Computed values

RPBE at r2SCAN's lattice predicts that Zr substituting for Hf paired with N at an interstitial site in monoclinic hafnium oxide (charge +2, C1 symmetry) has a mean distance from N to 2 O neighbours (for the defect's N) of 1.381 Å.